| compound | symmetry | method | electrons per atom (filled shells, Hf 5d) | band centre from the Fermi level (filled shells, Hf 5d) [eV] | electrons per atom (filled shells, Ti 3d) | band centre from the Fermi level (filled shells, Ti 3d) [eV] | electrons per atom (filled shells, Ta 5d) | band centre from the Fermi level (filled shells, Ta 5d) [eV] |
|---|---|---|---|---|---|---|---|---|
| Hf2NTaTi | P4/mmm | DFT-r2SCAN | 2.9 | -2.07 | 2.6 | -1.89 | 4.0 | -1.30 |